Computed values

Crystal, System, Method, Remark, Formation energy from the H-passivated site (charge +1) [eV], Formation energy from the H-passivated site (charge 0) [eV], Formation energy from the H-passivated site (charge -1) [eV]
SiO₂ on (110)-oriented Si, "Si dangling bond (backed by three Si, a centre of the Pb family) near the interface, depth 0.9 Å in Si at interface 2, EF at the Si valence-band maximum, relative to isolated H₂ molecules", HISS, one site in one model; not checked against measurements, 0.87, 1.11, 2.57